DFT results

According to HSE06 on r2SCAN geometries, a Ga atom (bonded to 5 O at 1.86 to 2.28 Å) in amorphous In-Ga-Zn-O (In:Ga:Zn = 2:2:1) (undefected host, quenched structure no. 4) (remark: such values missed their lab check; a learned potential made the glass) has a ⁷¹Ga quadrupole coupling C_Q (eQV_zz/h) of 14.8 MHz. At the r2SCAN+rVV10 level, a vacuum-separated ZrO2 (011) slab containing 8 cation planes and constructed from the non-centrosymmetric orthorhombic structure (space group Pca2_1) (polar c axis, 1×2 supercell, 3 F⁻ adsorbed on the positive surface and as many O replaced by F on the negative surface per 76 Å² cell) (remark: not checked against measurements; it may have no barrier to the lower form; only metastable; the k-mesh can miss a band edge) shows an ionization potential (IP) on the positive-polarization side of 7.30 eV, an ionisation energy I of the surface with negative bound charge of 6.87 eV, an electron affinity χ of the positively poled surface of 3.33 eV, an electron affinity χ of the negatively poled surface of 2.90 eV and a calculated energy gap (counting any surface states) of 3.96 eV. According to HSE06 on r2SCAN geometries, a Ga atom (bonded to 5 O; 3.26 Å from the defect) at an O vacancy holding one H (charge +1; as H on metal; the missing O was bonded to 1 In and 2 Ga; nearest metals Ga at 2.1 Å, In at 2.3 Å, Ga at 2.7 Å, Ga at 3.3 Å and In at 3.5 Å) in amorphous indium gallium oxide with an atomic In:Ga ratio of 3:1 (remark: such values missed their lab check; a learned potential made the glass) has a ⁷¹Ga quadrupole coupling C_Q (eQV_zz/h) of 9.6 MHz. According to harmonic transition-state theory on optB88-vdW//rev-vdW-DF2, the reaction Zn(C2H5)(dmap)* → Zn(C2H5)* + dmap* on Cu(111) (dmap: 1-dimethylamino-2-propoxide) (remark: the same calculation in rev-vdW-DF2 missed its lab check on barriers; DFT didn't follow the whole path) has a decadic logarithm of the forward rate coefficient in s⁻¹ at 200 °C of 9.5, a decadic logarithm of the forward rate coefficient in s⁻¹ at 300 °C of 10.1, a decadic logarithm of the forward rate coefficient in s⁻¹ at 400 °C of 10.4, a log10(k_rev/s⁻¹) at 300 °C, per site at unit coverages of 8.6 and a log10 of the probability of reaction per surface impingement from the gas at 300 °C of 0.0. According to ωB97M-V//r2SCAN+rVV10, NH2 adsorbed on β-Si3N4(0001) with 6.0 NH2 and 6.0 NH per nm² (not dissociated, surface concentration 0.67E14 cm-2) (remark: not checked against measurements) has an adsorption energy (negative if bound) of -0.26 eV. According to B2GP-PLYP-D3(BJ)//ωB97X-D3(BJ), the gas-phase dissociation ZrMeF2 → ZrF2 + CH3 (remark: not checked against measurements; a ground state's spin is unsure) has a ΔE_diss(0 K) of 3.20 eV. According to r2SCAN-D4/SMD//B3LYP-D4, the wet chemical oxidation of the Si-Ge bond in SiGe (cluster model SiHF2-GeH3) by HO2⁻ in water (reactants plus 3 explicit H2O, etchant conc. 1 M, multistep oxidative route) (remark: this method missed its lab check; the change with temperature is unreliable; ωB97M-V's barriers for Ge and SiGe are far above those from measured etch rates) has a log10 k (Eyring, per bond, k in s⁻¹, 80 °C, 1 M etchant) of 8.2. At the HSE06 on r2SCAN geometries level, an O vacancy holding one H (charge 0; as H on metal; the missing O was bonded to 2 In and 1 Ga; nearest metals Ga at 1.9 Å, In at 2.0 Å, In at 2.3 Å, Ga at 3.3 Å and Zn at 3.4 Å) in amorphous In-Ga-Zn-O (In:Ga:Zn = 3:2:1) (remark: not checked against measurements; a learned potential made the glass; it may ionize in a larger cell; this form is never the stable one in HSE06) shows a standard deviation of the full EPR spectrum due to In, Ga and H hyperfine splittings of 128.6 mT, a square root of the second central moment of the full EPR spectrum due to In, Ga and H hyperfine interactions without the nucleus contributing most of 26.0 mT and a participation ratio (PR) of the spin density as a fraction of a roughly 170-atom cell of 0.028. According to r2SCAN-D4//ωB97X-D3(BJ), the gas-phase ion-pair formation e⁻ + RhCp(NH3) → RhCp⁻ + NH3⁺ + e⁻ (remark: not checked against measurements) has a reaction threshold energy from thermochemistry at 0 K of 10.33 eV. At the r2SCAN-D4/SMD//B3LYP-D4 level, Si-Ge cleavage by aqueous HF/HCl in a Si(GeH3)(OH)2-GeH3 cluster representing SiGe (with 3 extra water molecules treated explicitly, 1 mol L⁻¹ preassembled etchant, via an associative pathway) (remark: this method missed its lab check; ωB97M-V's barriers for Ge and SiGe are far above those from measured etch rates) shows a ΔG‡(25 °C, largest rise from reactants or any earlier minimum) of 69.0 kJ/mol and a log₁₀(k_TST/s⁻¹) per bond (25 °C, [preassociated etchant] = 1 M) of 0.7. At the r2SCAN ΔSCF on r2SCAN+rVV10 geometries level, a surface O atom (bonded to H and Si, and to Ru of the adsorbate; 0.1 Å above the adsorbate-free surface's top heavy atom) beside the adsorbed product of the step O-Ru(C5H5)* + N2H4 → O-Ru(NHNH2)* + CpH (earlier: RuCp2 binds at O-H and loses Cp as CpH) on (101) face of alpha-cristobalite SiO2 carrying 4.9 hydroxyls per square nanometre as single silanols (surface coverage 0.61 nm⁻²) (remark: its lab check passed, but had no case like this; the product may have lower forms) shows an O 1s binding energy (referenced to the vacuum level of the adsorbate-free surface, calibrated to one measured line) of 539.76 eV, a XPS chemical shift of O 1s from the substrate component of 1.78 eV, an initial-state component of the O 1s binding energy shift with respect to the substrate line of 1.55 eV and a final-state term of ΔE_B(O 1s) relative to the substrate peak of 0.23 eV. According to HSE, Dy-doped wurtzite AlN with Dy on 25% of cation sites (relaxed lattice parameters and positions (zero stress), one Al36Dy12N48 SQS, no configurational averaging) (remark: this method missed its lab check; 4f levels left out) has a calculated energy gap (counting any defect levels) of 4.10 eV. At the transition-state theory on optB88-vdW//r2SCAN+rVV10 level, the reaction Hf(MeCp)2Me(OMe) → Hf(MeCp)2(OMe)* + Me* (Hf(MeCp)2Me(OMe) = methoxo(methyl)bis(methylcyclopentadienyl)hafnium) at a full inhibitor layer of trimethoxy(propyl)silane (bound by Si(nPr)(OMe)3 → SiC5H13O2* + CH2O* + ½ H2; 2.0 per nm²), less one molecule per cell, on bare W(110) (1.48 nm² cell, gas at 10 Pa) (remark: not checked against measurements; from a constrained structure, not a true saddle; the reference layer relaxed to a lower form; with estimated vibrations) shows an Arrhenius activation energy at 250 °C, relative to the adsorbed state of 0.61 eV, a log10 of the forward rate constant from the adsorbed state (s⁻¹) at 250 °C of 7.2 and a log10 of the forward rate per site in s⁻¹ at 250 °C, ignoring the reverse reaction of 4.1. According to HSE06 on r2SCAN geometries, an O atom (bonded to 3 In and 1 Zn; 3.18 Å from the defect) at an O vacancy (charge 0; the missing O was bonded to 3 In; nearest metals In at 1.8 Å, In at 1.9 Å, In at 2.3 Å, Ga at 3.2 Å and Zn at 3.6 Å) in amorphous InGaZnO4 of low density (4.75 g/cm³) (remark: such values missed their lab check; a learned potential made the glass) has a ¹⁷O QCC (C_Q) of 3.50 MHz. At the a collision-limit estimate on r2SCAN-D4//PBE0-D3(BJ) level, the gas-phase reaction Fe(chd)(CO)3 → Fe(chd)(CO)2 + CO (chd: 1,3-cyclohexadiene) (remark: not checked against measurements; a ground state's spin is unsure) shows a log10 k_∞ (s⁻¹), upper bound, 200 °C of -5.2, a log10 k_∞ (s⁻¹), upper bound, 300 °C of -1.1 and a log10 k_∞ (s⁻¹), upper bound, 400 °C of 1.8. At the ωB97M-V//ωB97X-D3(BJ) level, the gas-phase dissociation Hf(OMe)4(CO)⁻ → Hf(OMe)4⁻ + CO (remark: not checked against measurements) shows a 0 K dissociation energy of 1.20 eV. At the r2SCAN on r2SCAN+rVV10 geometries level, a Si atom (in Cl5Si2; bonded to 2 Cl and Si, and to 3 O of the surface) of the adsorbed product of the step O-H* + Si2Cl6 → O-Si(SiCl3)Cl2* + HCl (SiCl3 = trichlorosilyl) on hydroxylated alpha-phase Al2O3 (0001) with 15.3 × 10¹⁴ bridging OH groups per cm² (surface coverage 0.73 nm⁻²) (remark: the product may have lower forms) shows a ground-state partial charge on Si from Bader analysis of 2.72 e, a QTAIM charge of Si in the presence of the core hole, including the hole's charge of 1.90 e and a Bader electrons gained by the adsorbate upon core-hole creation (overestimates the charge transfer) of 0.47. At the ωB97M-V//PBE0-D3(BJ) in PySCF level, the gas-phase reaction HfEtCl3 → HfHCl3 + C2H4 (remark: not checked against measurements) shows an enthalpy of reaction at 298 K of 136.1 kJ/mol. At the HSE level, interstitial Cl (Cl_i) in rutile GeO2 (Δμ_i = 0 for all elements, relative to the elemental phases) (remark: a lower state may be missing; not checked against measurements) shows a defect formation energy at mid-gap of 8.13 eV, a preferred defect charge q with the electron chemical potential at mid-gap of 1 e, a formation energy (charge +3, Fermi level at VBM) of 3.67 eV, a formation energy (charge +1, Fermi level at VBM) of 6.22 eV and a formation energy (charge -1, Fermi level at VBM) of 12.85 eV. At the ωB97M-V//ωB97X-D3(BJ) level, the gas-phase dissociative ionization e⁻ + GeCl2(NMe3) → GeCl(NMe3) + Cl⁺ + 2 e⁻ (remark: not checked against measurements) shows a reaction threshold energy from thermochemistry at 0 K of 17.19 eV. According to HSE, La at the Zr position (LaZr) in HfZrO4 (#4) (ordered alloy) (remark: less sure for a partly filled d or f shell; a charge may not be stable; the carriers may be the host's own; the host's gap may be too narrow; not checked against measurements) has a transition level ε(+/0) measured from the VBM of 0.53 eV and a transition level ε(+/0) measured down from the CBM of 5.21 eV. According to ωB97M-V//ωB97X-D3(BJ), gaseous Ru(CO)2(thf) (name: dicarbonyl(tetrahydrofuran)ruthenium) (remark: not checked against measurements) has an adiabatic electron affinity of 0.43 eV. At the r2SCAN+rVV10 level, the reaction C2H4(g) → C2H4* (addition to dangling bonds; one C atom bonds to each site) at neighbouring atoms of two dimers in one row (bare Si and bare Si) on 2×1 reconstruction of the clean Si(001) surface (A = 2.36 nm² per surface cell) (remark: a state with two lone dangling bonds may have a lower, spin-polarized form) shows a ΔE_ZPE of the product state, referenced to the separated reactants of 0.11 eV. At the transition-state theory on HSE06-D3(BJ)//r2SCAN+rVV10 level, the reaction SiCl2(g) + H* → SiHCl2* (insertion in a surface bond) at a surface Si atom at a step's edge on H-covered 4H-SiC(000-1) with bilayer steps (2.62 nm² cell) (remark: not checked against measurements) shows a log10 of the rate in s⁻¹ per unoccupied site for gas-phase reactant at 1 Torr crossing the barrier at 1100 °C of 1.4, a log10 of the rate in s⁻¹ per unoccupied site for gas-phase reactant at 1 Torr crossing the barrier at 1350 °C of 1.5, a log10 of the rate in s⁻¹ per unoccupied site for gas-phase reactant at 1 Torr crossing the barrier at 1600 °C of 1.7, a base-10 logarithm of the rate constant (s⁻¹) at 1100 °C, with the adsorbed state as the initial state of 8.9, a base-10 logarithm of the rate constant (s⁻¹) at 1350 °C, with the adsorbed state as the initial state of 9.4 and a base-10 logarithm of the rate constant (s⁻¹) at 1600 °C, with the adsorbed state as the initial state of 9.8. At the RPBE//rev-vdW-DF2 level, SiI3OCH(CH2N(CH3)2)(CH3) adsorbed on Si-terminated NiSi2(111) (remark: the same calculation in rev-vdW-DF2 missed its lab check) shows an adsorption energy E_ads (negative = bound) of 0.46 eV and a formation energy (against CH4(g), NH3(g), H2O(g), SiH4(g), HI(g) and H2(g)) of 3.89 eV. According to ωB97M-V//ωB97X-D3(BJ), gaseous IrClBr3 (name: tribromochloroiridium) (remark: a ground state's spin is unsure; spin-contaminated) has an Ir 5d character of the orbital vacated on vertical ionization of 45 %, a Br 4p character of the orbital vacated on vertical ionization of 37 %, a Cl 3p character of the orbital vacated on vertical ionization of 16 % and a √⟨r²⟩ of the orbital emptied upon vertical ionization of 2.0 angstrom. At the a collision-limit estimate on CCSD(T)//PBE0-D3(BJ) level, the gas-phase reaction SbBr → Sb + Br (remark: not checked against measurements) shows a log10 k_∞ (s⁻¹), upper bound, 200 °C of -12.1, a log10 k_∞ (s⁻¹), upper bound, 300 °C of -7.5 and a log10 k_∞ (s⁻¹), upper bound, 400 °C of -4.3. At the HSE06 on r2SCAN geometries level, a Ga atom (bonded to 5 O at 1.87 to 2.01 Å) (the lower in coupling of 2 such) in amorphous Ga2O3 (defect-free, quenched sample 2) (remark: such values missed their lab check; a learned potential made the glass) shows a ⁷¹Ga quadrupole coupling C_Q (eQV_zz/h) of 20.6 MHz. At the r2SCAN+rVV10 level, the reaction Si(nPr)(OMe)3 → SiC5H13O2* + CH2O* + H* (in which further bonds part too; Si(nPr)(OMe)3 = trimethoxy(propyl)silane) on bare Mo(110) (1.12 nm² cell) shows a d_TS(C–H) of the bond cleaved in the reaction of 1.49 angstrom and a lower bound on the imaginary frequency of the transition state of 1108 cm^-1. At the r²SCAN level, the 13 O atoms (those within 4 Å of the defect) at interstitial H (charge -1; as H on metal; nearest metals Zn at 1.8 Å, In at 1.9 Å, Zn at 3.0 Å, Zn at 3.1 Å and In at 3.2 Å) in amorphous In-Ga-Zn-O (In:Ga:Zn = 4:2:3) (remark: not checked against measurements; a learned potential made the glass; usually not the lowest form at this charge; without the cell's charged background, about 0.2 eV higher per unit of positive charge) shows a mean initial-state O 1s core-level shift (CLS) in binding energy vs. the same atoms without the defect of -0.17 eV. At the ωB97M-V//ωB97X-D3(BJ) level, the reaction MoFCl4(g) + e⁻ → MoCl4⁻(g) + F(g) (remark: not checked against measurements) shows a reaction threshold energy from thermochemistry at 0 K of 0.28 eV. At the RPBE level, Si substituting for Al at the metastable form of the coincidence interface of RuAl(110) with O-terminated α-quartz SiO2(0001) (1 solute per 1.26 nm², 10:6 surface unit cell match, twist angle 0°, SiO2 strain 1.1% and -1%) (remark: the same calculation in r2SCAN missed its lab check; an idealized interface, with no sites tried inside the SiO2; the partner has distorted; the clean interface may be only metastable; the host has moments that may be an artifact; the interface was relaxed in a higher electronic state; the conductor would break within itself first; the fracture surfaces are metastable; the bare oxygen-rich face may have a lower form) shows a Rice-Wang ΔW_sep per solute, solute retained on the cleaved RuAl surface (< 0 embrittling) of 0.15 eV.